{"compound": "Rh₂ZnIn₂", "space_group": "Immm, no. 71", "method": "DFT-r2SCAN", "ΔEf [eV atom⁻¹]": -0.43}
{"compound": "UNp₃N₄", "space_group": "I4/mmm, no. 139", "method": "DFT-r2SCAN", "ΔEf [eV atom⁻¹]": -1.56}
{"compound": "Bi₃In₅S₁₂", "space_group": "C2/m, no. 12", "method": "DFT-r2SCAN", "ΔEf [eV atom⁻¹]": -0.63}
{"compound": "(H₃O)HSO₄", "space_group": "P2₁/c, no. 14", "method": "r2SCAN+rVV10", "ΔEf [eV atom⁻¹]": -1.21}
{"compound": "Ce₂PuZrN₄", "space_group": "P2/m, no. 10", "method": "DFT-r2SCAN", "ΔEf [eV atom⁻¹]": -1.74}
{"compound": "SrCu₅In₂", "space_group": "Immm, no. 71", "method": "DFT-r2SCAN", "ΔEf [eV atom⁻¹]": -0.05}
{"compound": "Y₂Mg₁₇", "space_group": "R-3m, no. 166", "method": "DFT-r2SCAN", "ΔEf [eV atom⁻¹]": -0.03}
{"compound": "CaLaFe₂O₆", "space_group": "P2₁/m, no. 11", "method": "r2SCAN+U", "ΔEf [eV atom⁻¹]": -2.53}
{"compound": "C₁₈H₃₂N₈O₆PtS₄", "space_group": "P-1, no. 2", "method": "r2SCAN+rVV10", "ΔEf [eV atom⁻¹]": -0.28}
{"compound": "Ca₅LaMg₄", "space_group": "P4/mmm, no. 123", "method": "DFT-r2SCAN", "ΔEf [eV atom⁻¹]": -0.04}
{"compound": "Sc3AlO", "space_group": "Pm-3m", "method": "DFT-r2SCAN", "ΔEf [eV atom⁻¹]": -1.56}
{"compound": "NaCeSeS", "space_group": "R3m, no. 160", "method": "r2SCAN+rVV10", "ΔEf [eV atom⁻¹]": -2.01}
{"compound": "Sr2LaAgSe4", "space_group": "P2/m", "method": "r2SCAN+rVV10", "ΔEf [eV atom⁻¹]": -1.87}
{"compound": "Na₂NpSe₃", "space_group": "C2/m, no. 12", "method": "r2SCAN+rVV10", "ΔEf [eV atom⁻¹]": -1.56}
{"compound": "La₂Pd₂Ga", "space_group": "Immm, no. 71", "method": "DFT-r2SCAN", "ΔEf [eV atom⁻¹]": -0.85}
{"compound": "LiNdBe₂H₈", "space_group": "P-3, no. 147", "method": "DFT-r2SCAN", "ΔEf [eV atom⁻¹]": -0.35}